α-cristobalite SiO2(101) with 4.9 single silanols per nm², V atom (in C6H18N3V; bonded to 3 N, and to O of the surface) of the adsorbed product of the step O-H* + V(NMe2)4 → O-V(NMe2)3* + HNMe2, coverage 0.61 per nm²
functional: r²SCAN+rVV10
remark: the product may have lower forms
smallest bonded V–N distance: 1.84 Å
length of the longest vanadium–nitrogen bond: 1.90 Å
V–O(surf) bond length: 1.83 Å
vertical distance above the highest heavy atom of the adsorbate-free surface: 1.5 Å